r2SCAN+D4 predicts that ZrSe5 (space group Cmcm) has a solar absorption efficiency of a flat surface of 58 %, a plasmonic figure of merit −ε′/ε″ at 633 nm of 0.00, a reflectance (633 nm) of 45 % and a difference in reflectivity between polarization directions at a wavelength of 633 nm of 33 points. r2SCAN predicts that ThCo2Sn2 (space group P4/nmm) has a solar absorption efficiency of a flat surface of 46 %, a visible light transmittance of a film 200 nm thick of 0.00 %, a plasmonic figure of merit −ε′/ε″ at 555 nm of 0.00 and a reflectance (555 nm) of 49 %. r2SCAN gives AlCo2B2 (space group Cmmm) a solar absorption efficiency of a flat surface of 50 %, a visible light transmittance of a film 10 nm thick of 39 %, a plasmonic figure of merit −ε′/ε″ at 532 nm of 0.00 and a reflectance (532 nm) of 38 %. r2SCAN predicts that Co7Zr4Ge6 (space group Im-3m) has a solar absorption efficiency of a flat surface of 46 %, a visible light transmittance of a film 10 nm thick of 18 %, a plasmonic figure of merit −ε′/ε″ at 300 nm of 0.00 and a reflectance (300 nm) of 49 %.